Computed values

BaBiCuTe3 (Cmcm) by r2SCAN+rVV10 → volume per atom 31.6 A^3/atom
BiSnSbO6 (P312) by r2SCAN → enthalpy of formation -1.60 eV per atom